DFT results

Formula	Symmetry	System	Functional	Remark	Result
orthorhombic MgCaBaTe₃	No. 63	+3% (100) biaxial strain	DFT (r2SCAN)	-	static dielectric constant 12.2
monoclinic Ca₂Ba₂SiGeO₈	No. 6	-	MACE-MPA-0 (machine-learned potential)	-	formation energy -2.87 eV/atom
rhombohedral Bi₂Hf₃	No. 166	-	DFT (LDA)	-	density of states within about 0.2 eV of the Fermi level 0.529 states/eV per atom
cubic SnLi₃	No. 225	pressurized to 3 GPa	DFT (PBEsol)	-	density of states within about 0.2 eV of the Fermi level 0.295 states/eV per atom; mean Fermi velocity 8.648 10⁵ m/s
tetragonal CdRb₃H₅	No. 140	+0.8% (001) biaxial strain	DFT (PBEsol)	-	lowest optical phonon at the zone centre (negative if imaginary) 33.83 cm⁻¹; mean electronic relative permittivity 3.219; long-wavelength refractive index (mean over directions) 1.794; birefringence (extraordinary less ordinary index) 0.027
CdHf3N4	Pm-3m	-	HSE12s	-	calculated band gap 0.00 eV
HfZr2S2Se4	P3m1	at 6 GPa	HSE06+D3(BJ)	-	calculated smallest direct gap 1.319 eV
orthorhombic AgNb₅	No. 65	+3% axial strain in the [100] direction	DFT (LDA)	-	calculated band gap 0.00 eV
hexagonal KBrF₂	No. 194	-	BEEF-vdW	-	volume 26.0 Å³/atom
Mg2TaN3	C2/m	-	r2SCAN+SOC	doubtful: it includes the strain energy of another functional's geometry	energy relative to the C2/c structure -1.32 meV/atom
tetragonal Ir₂Ti₂Ca	No. 139	-	WC	-	calculated band gap 0.00 eV
rhombohedral AlBN₂	No. 160	pressurized to 1.5 GPa	SevenNet-l3i5 (machine-learned potential)	-	volume 8.3 Å³/atom
1T-NbSe₂	No. 164	-	GFN1-xTB (tight binding)	-	density of states within about 0.2 eV of the Fermi level 1.212 states/eV per atom; mean Fermi velocity 2.047 10⁵ m/s
trigonal SnCo₂MnSc₂	No. 164	-	DFT (r2SCAN)	-	density of states within about 0.2 eV of the Fermi level 0.289 states/eV per atom; spin polarisation near the Fermi level 46.69 %; largest spin moment on one atom 3.705 μB
monoclinic Ge₂STe	No. 8	-	B3PW91	-	calculated smallest direct gap 1.322 eV
tetragonal GeSi₅	No. 119	-3% axial strain in the [110] direction	DFT (r2SCAN)	-	calculated smallest direct gap 0.707 eV
hexagonal NbZrC	No. 189	same cell size and shape as ZrWC	HSE12+SOC	-	density of states within about 0.2 eV of the Fermi level 0.386 states/eV per atom
Hf2NbIrO8	Cmm2	-	DFT (PBEsol)	-	hole mass (harmonic mean over directions) 1.420 m_e; shear modulus (Hill average) 80.95 GPa; Young's modulus (Hill average) 218.0 GPa; Poisson's ratio (Hill average) 0.346; longitudinal speed of sound in a polycrystal 6.191 km/s
orthorhombic AlCo₃W₂	No. 65	-2.4% (001) biaxial strain	hybrid DFT (HSE06)	-	lowest optical phonon at the zone centre (negative if imaginary) 26.11 cm⁻¹
orthorhombic PdOsLa₂	No. 38	-	DFT (PBEsol)	doubtful: it relaxed to a cell whose proportions differ from the given one's by over 8%	bulk modulus 83 GPa
rhombohedral IrNaSe₂	No. 160	-	PET-MAD-S 1.6 (machine-learned potential)	-	bulk modulus 61 GPa
tetragonal Zn₄LaSi₃	No. 123	-	optB88-vdW	-	calculated band gap 0.00 eV
tetragonal Ca₂NaAsO	No. 123	-	DFT (LDA)	-	shear modulus (Hill average) 54.68 GPa; Young's modulus (Hill average) 130.1 GPa; elastic constant C11 153.7 GPa; elastic constant C12 40.76 GPa; elastic constant C13 22.43 GPa
Ca2N2F	C2/c	+1% biaxial strain in the (001) plane	DFT (r2SCAN)	-	density of states within about 0.2 eV of the Fermi level 0.262 states/eV per atom; energy relative to the unstrained cell 1.154 meV/atom; mean in-plane stress, positive in tension 1.217 GPa
GaAlWO6	P-31c	-	DFT (PBEsol)	-	hole mass (harmonic mean over directions) 1.280 m_e; shear modulus (Hill average) 99.92 GPa; Young's modulus (Hill average) 257.3 GPa; elastic constant C11 387.9 GPa; elastic constant C12 152.8 GPa
BeZn2CdSeTe3	Pm	at 2 GPa	MACE-MPA-0 (machine-learned potential)	-	volume 27.0 Å³/atom
orthorhombic InSbS₃	No. 36	-2.4% axial strain in the [010] direction	HSE06+D3(BJ)	-	calculated smallest direct gap 1.747 eV; energy relative to the unstrained cell 2.214 meV/atom; uniaxial stress, positive in tension -1.369 GPa
trigonal Al₅InP₃Sb₃	No. 156	-	DFT (PBEsol)	-	lowest optical phonon at the zone centre (negative if imaginary) 28.18 cm⁻¹; mean lattice thermal conductivity at 300 K 10.29 W/(m K); lattice thermal conductivity across the c axis at 300 K 13.65 W/(m K); mean lattice thermal conductivity at 300 K with a single isotope of each element 10.37 W/(m K)
monoclinic Hg₂Mg₄Se₂TeS₃	No. 5	-	SevenNet-0 (machine-learned potential)	-	formation energy -0.86 eV/atom
orthorhombic PbCdSe₂	No. 26	-	DFT (r2SCAN)	-	volume 33.1 Å³/atom
orthorhombic InSnNi	No. 74	-	PBEsol+DMFT	-	largest lasting moment of a d shell in the paramagnet 0.048 μB; largest instantaneous moment of a d shell 0.938 μB; mass enhancement of the quasiparticles 1.147
orthorhombic Ga₂BaSe₂Te₂	No. 66	-	DFT (r2SCAN)	-	volume 33.1 Å³/atom